Simulation summary

(010) Pt2Mg5Ba surface [Immm, orthorhombic], t_film = 4.1 Å
functional: r²SCAN
remark: doubtful
mean density of states in a window of roughly ±0.2 eV centred on E_F: 0.548 states/eV per atom

Al5NiCo2Ir2, (110) thin film, ~8 Å thick ({101} of the parent tetragonal lattice)
functional: GGA-PBEsol
mean density of states in a window of roughly ±0.2 eV centred on E_F: 0.608 states/eV per atom

(110) Al2CuPtRu2 surface [P4/mmm, tetragonal], t_film = 6.4 Å
functional: r²SCAN+rVV10+SOC
mean density of states in a window of roughly ±0.2 eV centred on E_F: 1.025 states/eV per atom

(11-20) NiCo2Ir surface [P-6m2, hexagonal], t_film = 3.9 Å
functional: r²SCAN
mean density of states in a window of roughly ±0.2 eV centred on E_F: 0.763 states/eV per atom
spin polarization ratio near the Fermi energy: -55.93 %
largest single-site spin moment (m_max): 2.218 μB

(110) AlOsMoLi surface [F-43m, cubic], t_film = 8.5 Å
functional: vdW-DF-cx
mean density of states in a window of roughly ±0.2 eV centred on E_F: 0.694 states/eV per atom

HfCoSi [P4/nmm], (100) surface, 9.2 Å film
functional: HISS
mean density of states in a window of roughly ±0.2 eV centred on E_F: 0.271 states/eV per atom

(100) Ga2Ca3Ge2 surface [Immm, orthorhombic], t_film = 10.1 Å
functional: HSEsol
mean density of states in a window of roughly ±0.2 eV centred on E_F: 0.532 states/eV per atom

PdHg [P213], (001) surface, 7.8 Å film
functional: r²SCAN
mean density of states in a window of roughly ±0.2 eV centred on E_F: 0.344 states/eV per atom